Simulation summary

* Sc2SiTe (space group R-3m): HSE06 hybrid DFT (remark: without scattering by electrons; metallic, and in good metals electrons carry most of the heat; the lattice part leaves out scattering by electrons, so may be too high) r²SCAN Wiedemann-Franz electronic thermal conductivity κ_el at 300 K 34.00 W m⁻¹ K⁻¹, κ_L along a at 300 K (HSE06, BTE) 8.29 W m⁻¹ K⁻¹, lattice thermal conductivity κ_b at 300 K from HSE06 BTE calculations 8.29 W m⁻¹ K⁻¹, lattice thermal conductivity along the c axis at 300 K (BTE, HSE06) 8.17 W m⁻¹ K⁻¹, direction-averaged LTC in the isotopically pure limit at 300 K (phonon BTE at the HSE06 level) 8.61 W m⁻¹ K⁻¹, largest eigenvalue of the κ_l tensor at 300 K (HSE06 + BTE) 8.29 W m⁻¹ K⁻¹
* Sr3Ta4O12 (space group Im-3, no. 204): r2SCAN meta-GGA (remark: without scattering by electrons; metallic, and in good metals electrons carry most of the heat; the lattice part leaves out scattering by electrons, so may be too high) Wiedemann–Franz electronic thermal conductivity at 300 K 52.00 W m⁻¹ K⁻¹, κ_L along a at 300 K (BTE, r2SCAN) 6.53 W m⁻¹ K⁻¹, phonon thermal conductivity along b at 300 K from r²SCAN Boltzmann transport calculations 6.53 W m⁻¹ K⁻¹, lattice thermal conductivity along the c axis at 300 K (BTE, r2SCAN) 6.53 W m⁻¹ K⁻¹, κ_L (avg., isotopically pure, 300 K, r2SCAN-BTE) 6.54 W m⁻¹ K⁻¹, LTC in the direction of easiest heat flow at 300 K from the phonon Boltzmann equation at the r2SCAN level 6.53 W m⁻¹ K⁻¹
* Mg2InN (space group P63/mmc): Boltzmann equation in the hybrid HSE06 (remark: without scattering by electrons; metallic, and in good metals electrons carry most of the heat; the lattice part leaves out scattering by electrons, so may be too high) r²SCAN Wiedemann-Franz electronic thermal conductivity κ_el at 300 K 18.00 W m⁻¹ K⁻¹, max/min LTC anisotropy at 300 K (DFT-HSE06 + BTE) 4.87, smallest eigenvalue of κ_lat (HSE06, phonon BTE, T = 300 K) 2.00 W m⁻¹ K⁻¹, HSE06 lattice thermal conductivity κ_lat at 300 K, averaged over x, y and z 7.2 W m⁻¹ K⁻¹
* Zr8O2N3 (space group C2/m, no. 12): r2SCAN meta-GGA (remark: without scattering by electrons; metallic, and in good metals electrons carry most of the heat; the lattice part leaves out scattering by electrons, so may be too high) Wiedemann–Franz electronic thermal conductivity at 300 K 9.10 W m⁻¹ K⁻¹, κ_L along a at 300 K (BTE, r2SCAN) 13.48 W m⁻¹ K⁻¹, phonon thermal conductivity along b at 300 K from r²SCAN Boltzmann transport calculations 14.78 W m⁻¹ K⁻¹, lattice thermal conductivity along the c axis at 300 K (BTE, r2SCAN) 15.04 W m⁻¹ K⁻¹, κ_L (avg., isotopically pure, 300 K, r2SCAN-BTE) 15.75 W m⁻¹ K⁻¹, LTC in the direction of easiest heat flow at 300 K from the phonon Boltzmann equation at the r2SCAN level 15.23 W m⁻¹ K⁻¹
* Ba3Nb2O7 (space group I4/mmm, no. 139): r2SCAN meta-GGA (remark: without scattering by electrons; metallic, and in good metals electrons carry most of the heat; the lattice part leaves out scattering by electrons, so may be too high) Wiedemann–Franz electronic thermal conductivity at 300 K 36.00 W m⁻¹ K⁻¹, κ_L along a at 300 K (BTE, r2SCAN) 7.10 W m⁻¹ K⁻¹, phonon thermal conductivity along b at 300 K from r²SCAN Boltzmann transport calculations 7.10 W m⁻¹ K⁻¹, lattice thermal conductivity along the c axis at 300 K (BTE, r2SCAN) 3.51 W m⁻¹ K⁻¹, κ_L (avg., isotopically pure, 300 K, r2SCAN-BTE) 5.92 W m⁻¹ K⁻¹, LTC in the direction of easiest heat flow at 300 K from the phonon Boltzmann equation at the r2SCAN level 7.10 W m⁻¹ K⁻¹
* SrHfP2 (space group R-3m): r2SCAN meta-GGA (remark: without scattering by electrons; metallic, and in good metals electrons carry most of the heat; the lattice part leaves out scattering by electrons, so may be too high) PBEsol Wiedemann-Franz electronic thermal conductivity κ_el at 300 K 23.00 W m⁻¹ K⁻¹, κ_L along a at 300 K (BTE, r2SCAN) 8.45 W m⁻¹ K⁻¹, phonon thermal conductivity along b at 300 K from r²SCAN Boltzmann transport calculations 8.45 W m⁻¹ K⁻¹, lattice thermal conductivity along the c axis at 300 K (BTE, r2SCAN) 6.01 W m⁻¹ K⁻¹, κ_L (avg., isotopically pure, 300 K, r2SCAN-BTE) 7.75 W m⁻¹ K⁻¹, LTC in the direction of easiest heat flow at 300 K from the phonon Boltzmann equation at the r2SCAN level 8.45 W m⁻¹ K⁻¹
* HfTe4 (space group P4/mcc, no. 124): Boltzmann equation in r2SCAN+rVV10 (remark: without scattering by electrons; metallic, and in good metals electrons carry most of the heat; the lattice part leaves out scattering by electrons, so may be too high) r²SCAN Wiedemann-Franz electronic thermal conductivity κ_el at 300 K 9.30 W m⁻¹ K⁻¹, anisotropy factor κ_lat(max)/κ_lat(min) at T = 300 K from the BTE with the r2SCAN meta-GGA 1.64, smallest eigenvalue of the κ_L tensor at 300 K (r2SCAN-BTE) 2.89 W m⁻¹ K⁻¹, directionally averaged lattice thermal conductivity κ_L at 300 K from the r2SCAN phonon BTE 3.50 W m⁻¹ K⁻¹
* GaZrSe (space group P4/nmm): Boltzmann equation in the hybrid HSE06 (remark: without scattering by electrons; metallic, and in good metals electrons carry most of the heat; the lattice part leaves out scattering by electrons, so may be too high) r²SCAN Wiedemann-Franz electronic thermal conductivity κ_el at 300 K 22.00 W m⁻¹ K⁻¹, max/min LTC anisotropy at 300 K (DFT-HSE06 + BTE) 2.68, smallest eigenvalue of κ_lat (HSE06, phonon BTE, T = 300 K) 5.17 W m⁻¹ K⁻¹, average lattice thermal conductivity at 300 K from the Boltzmann transport equation (HSE06) 10.99 W m⁻¹ K⁻¹, orientation-averaged phonon thermal conductivity at 300 K for a crystallite size of 20 nm, calculated with the HSE06 hybrid functional 5.35 W m⁻¹ K⁻¹
* Hf2InN (space group P6_3/mmc, no. 194): r2SCAN meta-GGA (remark: without scattering by electrons; metallic, and in good metals electrons carry most of the heat; the lattice part leaves out scattering by electrons, so may be too high) Wiedemann–Franz electronic thermal conductivity at 300 K 31.00 W m⁻¹ K⁻¹, κ_L along a at 300 K (BTE, r2SCAN) 21.70 W m⁻¹ K⁻¹, phonon thermal conductivity along b at 300 K from r²SCAN Boltzmann transport calculations 21.70 W m⁻¹ K⁻¹, lattice thermal conductivity along the c axis at 300 K (BTE, r2SCAN) 11.40 W m⁻¹ K⁻¹, κ_L (avg., isotopically pure, 300 K, r2SCAN-BTE) 19.33 W m⁻¹ K⁻¹, LTC in the direction of easiest heat flow at 300 K from the phonon Boltzmann equation at the r2SCAN level 21.70 W m⁻¹ K⁻¹
* TiMoN2 (space group Pmmn, no. 59): Boltzmann equation in r2SCAN (remark: without scattering by electrons; metallic, and in good metals electrons carry most of the heat; the lattice part leaves out scattering by electrons, so may be too high) r²SCAN Wiedemann-Franz electronic thermal conductivity κ_el at 300 K 28.00 W m⁻¹ K⁻¹, anisotropy factor κ_lat(max)/κ_lat(min) at T = 300 K from the BTE with the r2SCAN meta-GGA 1.54, smallest eigenvalue of the κ_L tensor at 300 K (r2SCAN-BTE) 42.64 W m⁻¹ K⁻¹, directionally averaged lattice thermal conductivity κ_L at 300 K from the r2SCAN phonon BTE 54.23 W m⁻¹ K⁻¹, direction-averaged κ_L (r2SCAN, 300 K, 20 nm grains) 12.35 W m⁻¹ K⁻¹
* ScTe4 (space group P4/mcc, no. 124): Boltzmann equation in r2SCAN+rVV10 (remark: without scattering by electrons; metallic, and in good metals electrons carry most of the heat; the lattice part leaves out scattering by electrons, so may be too high) r²SCAN Wiedemann-Franz electronic thermal conductivity κ_el at 300 K 8.70 W m⁻¹ K⁻¹, lattice thermal conductivity anisotropy κ_max/κ_min at 300 K (dispersion-corrected r2SCAN) 1.28, lowest directional κ_L at 300 K (r2SCAN+vdW) 2.60 W m⁻¹ K⁻¹, directionally averaged lattice thermal conductivity κ_L at 300 K from the r2SCAN phonon BTE 2.84 W m⁻¹ K⁻¹
* LaSnO (space group P4/nmm): r2SCAN meta-GGA (remark: without scattering by electrons; metallic, and in good metals electrons carry most of the heat; the lattice part leaves out scattering by electrons, so may be too high) Wiedemann–Franz electronic thermal conductivity at 300 K 16.00 W m⁻¹ K⁻¹, κ_L along a at 300 K (BTE, r2SCAN) 3.79 W m⁻¹ K⁻¹, phonon thermal conductivity along b at 300 K from r²SCAN Boltzmann transport calculations 3.79 W m⁻¹ K⁻¹, lattice thermal conductivity along the c axis at 300 K (BTE, r2SCAN) 0.86 W m⁻¹ K⁻¹, κ_L (avg., isotopically pure, 300 K, r2SCAN-BTE) 2.82 W m⁻¹ K⁻¹, LTC in the direction of easiest heat flow at 300 K from the phonon Boltzmann equation at the r2SCAN level 3.79 W m⁻¹ K⁻¹
* Pd5AgTe (space group P4/mmm, no. 123): HSE06 hybrid DFT (remark: without scattering by electrons; metallic, and in good metals electrons carry most of the heat; the lattice part leaves out scattering by electrons, so may be too high) r²SCAN Wiedemann-Franz electronic thermal conductivity κ_el at 300 K 77.00 W m⁻¹ K⁻¹, κ_L along a at 300 K (HSE06, BTE) 2.44 W m⁻¹ K⁻¹, lattice thermal conductivity κ_b at 300 K from HSE06 BTE calculations 2.44 W m⁻¹ K⁻¹, lattice thermal conductivity along the c axis at 300 K (BTE, HSE06) 2.84 W m⁻¹ K⁻¹, direction-averaged LTC in the isotopically pure limit at 300 K (phonon BTE at the HSE06 level) 2.59 W m⁻¹ K⁻¹, largest eigenvalue of the κ_l tensor at 300 K (HSE06 + BTE) 2.84 W m⁻¹ K⁻¹
* 1T-zirconium ditelluride: Boltzmann equation in r2SCAN+rVV10 (remark: without scattering by electrons; metallic, and in good metals electrons carry most of the heat; the lattice part leaves out scattering by electrons, so may be too high) Wiedemann-Franz electronic thermal conductivity κ_el at 300 K in PBEsol with spin-orbit coupling 13.00 W m⁻¹ K⁻¹, anisotropy factor κ_lat(max)/κ_lat(min) at T = 300 K from the BTE with the r2SCAN meta-GGA 5.62, smallest eigenvalue of the κ_L tensor at 300 K (r2SCAN-BTE) 1.58 W m⁻¹ K⁻¹, isotropically averaged lattice contribution to the thermal conductivity at 300 K (vdW-corrected r2SCAN) 6.5 W m⁻¹ K⁻¹
* BiCu3Se4 (space group I-42m, no. 121): Boltzmann equation in r2SCAN (remark: without scattering by electrons; metallic, and in good metals electrons carry most of the heat; the lattice part leaves out scattering by electrons, so may be too high) r²SCAN Wiedemann-Franz electronic thermal conductivity κ_el at 300 K 11.00 W m⁻¹ K⁻¹, anisotropy factor κ_lat(max)/κ_lat(min) at T = 300 K from the BTE with the r2SCAN meta-GGA 1.40, smallest eigenvalue of the κ_L tensor at 300 K (r2SCAN-BTE) 1.91 W m⁻¹ K⁻¹, mean phonon thermal conductivity at 300 K calculated with the r2SCAN functional 2.42 W m⁻¹ K⁻¹
* PdIn2 (space group Fm-3m, no. 225): Boltzmann equation in r2SCAN (remark: without scattering by electrons; metallic, and in good metals electrons carry most of the heat; the lattice part leaves out scattering by electrons, so may be too high) r²SCAN Wiedemann-Franz electronic thermal conductivity κ_el at 300 K 120.00 W m⁻¹ K⁻¹, anisotropy factor κ_lat(max)/κ_lat(min) at T = 300 K from the BTE with the r2SCAN meta-GGA 1.00, smallest eigenvalue of the κ_L tensor at 300 K (r2SCAN-BTE) 3.97 W m⁻¹ K⁻¹, mean phonon thermal conductivity at 300 K calculated with the r2SCAN functional 3.97 W m⁻¹ K⁻¹
* Pd2InSe3 (space group P-3m1, no. 164): Boltzmann equation in r2SCAN (remark: without scattering by electrons; metallic, and in good metals electrons carry most of the heat; the lattice part leaves out scattering by electrons, so may be too high) r²SCAN Wiedemann-Franz electronic thermal conductivity κ_el at 300 K 12.00 W m⁻¹ K⁻¹, anisotropy factor κ_lat(max)/κ_lat(min) at T = 300 K from the BTE with the r2SCAN meta-GGA 1.42, smallest eigenvalue of the κ_L tensor at 300 K (r2SCAN-BTE) 1.17 W m⁻¹ K⁻¹, directionally averaged lattice thermal conductivity κ_L at 300 K from the r2SCAN phonon BTE 1.50 W m⁻¹ K⁻¹
* CuGeAsTe (space group R3m, no. 160): r2SCAN meta-GGA (remark: without scattering by electrons; metallic, and in good metals electrons carry most of the heat; the lattice part leaves out scattering by electrons, so may be too high) Wiedemann–Franz electronic thermal conductivity at 300 K 15.00 W m⁻¹ K⁻¹, κ_L along a at 300 K (BTE, r2SCAN) 13.00 W m⁻¹ K⁻¹, phonon thermal conductivity along b at 300 K from r²SCAN Boltzmann transport calculations 13.00 W m⁻¹ K⁻¹, lattice thermal conductivity along the c axis at 300 K (BTE, r2SCAN) 12.32 W m⁻¹ K⁻¹, κ_L (avg., isotopically pure, 300 K, r2SCAN-BTE) 13.14 W m⁻¹ K⁻¹, LTC in the direction of easiest heat flow at 300 K from the phonon Boltzmann equation at the r2SCAN level 13.00 W m⁻¹ K⁻¹
* Y2GaP (space group Cmcm, no. 63): HSE06 hybrid DFT (remark: without scattering by electrons; metallic, and in good metals electrons carry most of the heat; the lattice part leaves out scattering by electrons, so may be too high) r²SCAN Wiedemann-Franz electronic thermal conductivity κ_el at 300 K 19.00 W m⁻¹ K⁻¹, κ_L along a at 300 K (HSE06, BTE) 10.47 W m⁻¹ K⁻¹, lattice thermal conductivity κ_b at 300 K from HSE06 BTE calculations 4.18 W m⁻¹ K⁻¹, lattice thermal conductivity along the c axis at 300 K (BTE, HSE06) 12.64 W m⁻¹ K⁻¹, direction-averaged LTC in the isotopically pure limit at 300 K (phonon BTE at the HSE06 level) 9.18 W m⁻¹ K⁻¹, largest eigenvalue of the κ_l tensor at 300 K (HSE06 + BTE) 12.64 W m⁻¹ K⁻¹
* Sc2InN (space group P63/mmc): HSE06 hybrid DFT (remark: without scattering by electrons; metallic, and in good metals electrons carry most of the heat; the lattice part leaves out scattering by electrons, so may be too high) r²SCAN Wiedemann-Franz electronic thermal conductivity κ_el at 300 K 34.00 W m⁻¹ K⁻¹, κ_L along a at 300 K (HSE06, BTE) 12.01 W m⁻¹ K⁻¹, lattice thermal conductivity κ_b at 300 K from HSE06 BTE calculations 12.01 W m⁻¹ K⁻¹, lattice thermal conductivity along the c axis at 300 K (BTE, HSE06) 7.98 W m⁻¹ K⁻¹, direction-averaged LTC in the isotopically pure limit at 300 K (phonon BTE at the HSE06 level) 10.68 W m⁻¹ K⁻¹, largest eigenvalue of the κ_l tensor at 300 K (HSE06 + BTE) 12.01 W m⁻¹ K⁻¹
* Y4Al2O (space group I4/mmm, no. 139): r2SCAN meta-GGA (remark: without scattering by electrons; metallic, and in good metals electrons carry most of the heat; the lattice part leaves out scattering by electrons, so may be too high) PBEsol Wiedemann-Franz electronic thermal conductivity κ_el at 300 K 8.30 W m⁻¹ K⁻¹, κ_L along a at 300 K (BTE, r2SCAN) 3.33 W m⁻¹ K⁻¹, phonon thermal conductivity along b at 300 K from r²SCAN Boltzmann transport calculations 3.33 W m⁻¹ K⁻¹, lattice thermal conductivity along the c axis at 300 K (BTE, r2SCAN) 1.18 W m⁻¹ K⁻¹, κ_L (avg., isotopically pure, 300 K, r2SCAN-BTE) 2.61 W m⁻¹ K⁻¹, LTC in the direction of easiest heat flow at 300 K from the phonon Boltzmann equation at the r2SCAN level 3.33 W m⁻¹ K⁻¹
* ScTeS (space group Cmcm, no. 63): r2SCAN+rVV10 (remark: metallic, and in good metals electrons carry most of the heat) r²SCAN Wiedemann-Franz electronic thermal conductivity κ_el at 300 K 20.00 W m⁻¹ K⁻¹, Debye sound velocity 2.55 km/s, longitudinal sound velocity along the fastest direction 5.82 km/s, min. single-crystal sound speed (all directions) 1.64 km/s, polycrystalline specific acoustic impedance ρv_L 19.8 MRayl, minimum lattice thermal conductivity at 300 K (Cahill model) 0.56 W m⁻¹ K⁻¹
* Cu2TeS (space group P-4m2, no. 115): Boltzmann equation in r2SCAN+rVV10 (remark: without scattering by electrons; metallic, and in good metals electrons carry most of the heat; the lattice part leaves out scattering by electrons, so may be too high) r²SCAN Wiedemann-Franz electronic thermal conductivity κ_el at 300 K 34.00 W m⁻¹ K⁻¹, lattice thermal conductivity anisotropy κ_max/κ_min at 300 K (dispersion-corrected r2SCAN) 1.09, lowest directional κ_L at 300 K (r2SCAN+vdW) 5.11 W m⁻¹ K⁻¹, directionally averaged lattice thermal conductivity κ_L at 300 K from the r2SCAN phonon BTE 5.26 W m⁻¹ K⁻¹
* Pr3TiSb5 (space group P6_3/mcm, no. 193): r2SCAN meta-GGA (remark: without scattering by electrons; metallic, and in good metals electrons carry most of the heat; the lattice part leaves out scattering by electrons, so may be too high) Wiedemann–Franz electronic thermal conductivity at 300 K 14.00 W m⁻¹ K⁻¹, κ_L along a at 300 K (BTE, r2SCAN) 1.56 W m⁻¹ K⁻¹, phonon thermal conductivity along b at 300 K from r²SCAN Boltzmann transport calculations 1.56 W m⁻¹ K⁻¹, lattice thermal conductivity along the c axis at 300 K (BTE, r2SCAN) 2.25 W m⁻¹ K⁻¹, κ_L (avg., isotopically pure, 300 K, r2SCAN-BTE) 1.81 W m⁻¹ K⁻¹, LTC in the direction of easiest heat flow at 300 K from the phonon Boltzmann equation at the r2SCAN level 2.25 W m⁻¹ K⁻¹
* La3GdO (space group Pm-3m, no. 221): Boltzmann equation in r2SCAN (remark: without scattering by electrons or spins; metallic, and in good metals electrons carry most of the heat; the lattice part leaves out scattering by electrons, so may be too high) PBEsol Wiedemann-Franz electronic thermal conductivity κ_el at 300 K 16.00 W m⁻¹ K⁻¹, anisotropy factor κ_lat(max)/κ_lat(min) at T = 300 K from the BTE with the r2SCAN meta-GGA 1.00, smallest eigenvalue of the κ_L tensor at 300 K (r2SCAN-BTE) 7.14 W m⁻¹ K⁻¹, mean phonon thermal conductivity at 300 K calculated with the r2SCAN functional 7.1 W m⁻¹ K⁻¹
* ZrTe4 (space group P4/mcc, no. 124): r2SCAN meta-GGA (remark: without scattering by electrons; metallic, and in good metals electrons carry most of the heat; the lattice part leaves out scattering by electrons, so may be too high) Wiedemann–Franz electronic thermal conductivity at 300 K 8.10 W m⁻¹ K⁻¹, κ_L along a at 300 K (BTE, r2SCAN) 3.28 W m⁻¹ K⁻¹, phonon thermal conductivity along b at 300 K from r²SCAN Boltzmann transport calculations 3.28 W m⁻¹ K⁻¹, lattice thermal conductivity along the c axis at 300 K (BTE, r2SCAN) 5.30 W m⁻¹ K⁻¹, κ_L (avg., isotopically pure, 300 K, r2SCAN-BTE) 4.02 W m⁻¹ K⁻¹, LTC in the direction of easiest heat flow at 300 K from the phonon Boltzmann equation at the r2SCAN level 5.30 W m⁻¹ K⁻¹
* NiPdTe (space group Pnma): r2SCAN meta-GGA (remark: metallic, and in good metals electrons carry most of the heat) Wiedemann–Franz electronic thermal conductivity at 300 K 26.00 W m⁻¹ K⁻¹, Debye sound velocity 2.29 km/s, longitudinal sound velocity along the fastest direction 4.63 km/s, min. single-crystal sound speed (all directions) 1.78 km/s, polycrystalline specific acoustic impedance ρv_L 42.3 MRayl, minimum lattice thermal conductivity at 300 K (Cahill model) 0.67 W m⁻¹ K⁻¹
* Sc2GeS (space group R-3m, no. 166): Boltzmann equation in r2SCAN (remark: without scattering by electrons; metallic, and in good metals electrons carry most of the heat; the lattice part leaves out scattering by electrons, so may be too high) r²SCAN Wiedemann-Franz electronic thermal conductivity κ_el at 300 K 28.00 W m⁻¹ K⁻¹, lattice thermal conductivity anisotropy κ_max/κ_min at 300 K (r2SCAN) 1.02, smallest principal value of the lattice thermal conductivity tensor at 300 K calculated with the r²SCAN functional 13.51 W m⁻¹ K⁻¹, directionally averaged lattice thermal conductivity κ_L at 300 K from the r2SCAN phonon BTE 13.69 W m⁻¹ K⁻¹
* Sc3GeN2 (space group P6_3/mmc, no. 194): HSE06 hybrid DFT (remark: without scattering by electrons; metallic, and in good metals electrons carry most of the heat; the lattice part leaves out scattering by electrons, so may be too high) r²SCAN Wiedemann-Franz electronic thermal conductivity κ_el at 300 K 22.00 W m⁻¹ K⁻¹, κ_L along a at 300 K (HSE06, BTE) 9.42 W m⁻¹ K⁻¹, lattice thermal conductivity κ_b at 300 K from HSE06 BTE calculations 9.42 W m⁻¹ K⁻¹, lattice thermal conductivity along the c axis at 300 K (BTE, HSE06) 6.89 W m⁻¹ K⁻¹, direction-averaged LTC in the isotopically pure limit at 300 K (phonon BTE at the HSE06 level) 8.84 W m⁻¹ K⁻¹, largest eigenvalue of the κ_l tensor at 300 K (HSE06 + BTE) 9.42 W m⁻¹ K⁻¹